crystal; symmetry; case; method; quadrupole coupling constant C_Q(²⁷Al) [MHz]; net spin within the atom's Voronoi cell [electrons]
wurtzite AlN; P63mc; Y on Al's site next to a vacancy of Al, charge 0, spin 3/2, about Cs symmetry, nucleus: Al with 4 N at 1.87 to 1.89 Å, 1.89 Å from the atom with the most spin, mean of 2 alike; DD-PBE0 on HSE06 geometries; 4.08; 0.003
alpha-Al2O3; R-3c; Hf on Al's site next to a vacancy of Al, charge -3, spin 1/2, about C1 symmetry, nucleus: Al with 6 O at 1.85 to 2.01 Å, 3.62 Å from the atom with the most spin; r2SCAN on HSE06 geometries; -5.59; 0.006